| Compound | Symmetry | System | Theory | Remark | Result |
|---|---|---|---|---|---|
| hexagonal CaBaAs₂(112̄0) surface | P6̄m2 | d_slab = 11.8 Å | HISS+SOC | - | electron affinity (EA) 2.72 eV |
| monoclinic Ga₂Hg₃CdCu₂Se₈ | C2 | - | vdW-DF-C09 | doubtful: it includes the strain energy of another functional's geometry | mixing energy relative to CuHg₂GaSe₄ and CuCd₂GaSe₄ in the I4̄2m structure 0.060 meV atom⁻¹ |
| orthorhombic In₂ZrHf₃Mg₂ | Fmmm | - | GGA-PBEsol | - | D(E) averaged from about 0.4 eV below to about 0.4 eV above EF 0.812 states/eV per atom; G_Hill 44.59 GPa; Young's modulus (Voigt–Reuss–Hill average) 115.1 GPa; mixing energy relative to MgZr₂In and MgHf₂In in the P4/mmm structure -1.310 meV atom⁻¹; Poisson's ratio νH in the Hill approximation 0.291; longitudinal wave speed cL in a polycrystal 4.091 km s⁻¹ |
| orthorhombic SnSi₃(010) surface | Imm2 | film thickness: 6.6 Å, termination: H | N12-SX | - | electron affinity (EA) 3.23 eV |
| tetragonal Zr₂ScMgC | P4/mmm | indium-on-magnesium substitution (InMg), on 1 of 8 sublattice sites | r²SCAN | - | lattice parameter a 4.602 angstrom; c-axis length 4.566 angstrom; average distance from the dopant site to its 12 nearest neighbors 3.238 angstrom; change in average atomic volume -0.376 % |
| rhombohedral RhNiF₆ | R3̄ | oxygen-on-fluorine substitution (OF), dopant: O, 4.17% | HSE | - | largest single-site spin moment (m_max) 1.808 μB |
| orthorhombic RbFr₄Br₅(100) surface | Immm | d_slab = 7.7 Å | GGA-PBEsol | - | γ_surf 0.19 J m⁻² |
| orthorhombic Pt₈Mo₂VNb | Fmmm | - | r²SCAN | - | mean interatomic distance between vanadium and its 12 nearest neighbouring atoms 2.769 angstrom |
| 2H-NbS2 | P63/mmc | Sr substituting for Nb, 1 in 8 | r²SCAN+D3(BJ)+SOC | doubtful: it includes the strain energy of another functional's geometry | substitutional energy 2.62 eV |
| Sc₃Sb₂Te | - | (010) film, thickness ≈ 12 Å, indexed as {110} in the underlying cubic cell, Nb substituted for the outermost Sb | optB88-vdW | - | E_vac − EF 3.79 eV |
| tetragonal VNbO₅(100) surface | P4/nmm | d_slab = 16.9 Å | HSEsol | - | electron affinity (EA) 5.47 eV |
| Mg3ZrIr4 | P4/mmm | Ru substituting for Ir, 1 in 16 | r²SCAN | - | D(E) averaged from about 0.4 eV below to about 0.4 eV above EF 0.430 states/eV per atom |